| Formula | Symmetry | System | Functional | Remark | Result | experiment |
|---|---|---|---|---|---|---|
| WSiGe | Pmmn, orthorhombic | W-site Zr (Zr_W) (next to 6 Ge and 4 Si), sublattice concentration 1/8 | PET-OMat-S (machine-learned potential) | - | substitution energy -0.92 eV | - |
| α-Al2O3 | R-3c | (0001) surface, 6.5 Å film | MACE-MPA-0 (machine-learned potential) | - | surface energy 1.45 J/m² | Al2O3 (R-3c): mean surface energy 1 J/m² (from equilibrium with liquid nickel, sessile drop) |
| Li₂HOI(001) | Pnma, orthorhombic | slab thickness = 6.5 Å | PW91 | - | ionization potential 6.02 eV | - |
| HfWN2 | P-6m2 | - | PET-OMat-S (machine-learned potential) | - | energy of formation -0.93 eV per atom | - |
| W2Mo | Cmmm | - | GGA-PBE | - | volume 16.0 Å³ per atom | - |
| ordered Zr₀.₅Ti₀.₅S₂ | P3̄m1, trigonal | S-site P (P_S) (next to 3 Zr), sublattice concentration 1/16 | PBE+D3(BJ) | - | theoretical gap between filled and empty levels 0.000 eV | - |
| LiPdGa₂ | Fm3̄m, cubic | neutral Pd vacancy (V_Pd), 32-atom supercell, referenced to the pure elements | SCAN | doubtful: it includes the strain energy of another functional's geometry | defect formation energy 2.58 eV | - |
| ordered KTa₀.₅Nb₀.₅O₃ | P4/mmm, tetragonal | neutral K vacancy (V_K), calculated in a cell of 30 atoms | GGA-PBE | - | mean outward shift of the defect site's first shell of neighbours 0.024 Å; largest shift of a host atom 0.102 Å | - |
| Ag₃AsS₃ (silver thioarsenite) | R3c, rhombohedral | As-site Sb (Sb_As), sublattice concentration 1/4 | MACE-MPA-0 (machine-learned potential) | - | substitution energy -0.22 eV | - |
| SrHfRu₄Si₄(010) | C2/m, monoclinic | slab thickness = 4.1 Å | GGA-PBEsol | - | mean distance to the nearest neighbour 2.418 Å; distance between the film's outermost nuclei 2.636 Å; shortest distance between two atoms 2.293 Å | - |
| ordered Al₀.₇₅In₀.₂₅Sb | Pm3̄m, cubic | - | PET-OMat-S (machine-learned potential) | - | energy of formation 0.10 eV per atom | - |
| Hg₃S₂Te | P3m1, trigonal | - | HSE | - | theoretical gap between filled and empty levels 0.164 eV | - |
| Sc₅MnAl₂C₂ | I4/mmm, tetragonal | - | MACE-MPA-0 (machine-learned potential) | - | volume 17.0 Å³ per atom | - |
| CSi₂N₄(010) | P2₁/m, monoclinic | slab thickness = 6.9 Å | r²SCAN | doubtful: the cell isn't fully relaxed | ionization potential 5.39 eV | - |
| ordered Sn₀.₂₅Si₀.₂₅Ge₀.₅ | Cm, monoclinic | - | GFN1-xTB (tight binding) | - | bulk modulus 67 GPa | - |
| ordered Ge₀.₅Si₀.₅O₂(100) | Pmn2₁, orthorhombic | slab thickness = 8.3 Å | GGA-PBEsol | - | mean distance to the nearest neighbour 1.753 Å; distance between the film's outermost nuclei 7.545 Å; shortest distance between two atoms 1.659 Å | - |